* Al2AuCuO4 (space group P-6m2): r²SCAN atomic volume 10.5 Å3/atom
* Tl2BeBr4 (space group P21/m): r2SCAN+rVV10 atomic volume 29.7 Å3/atom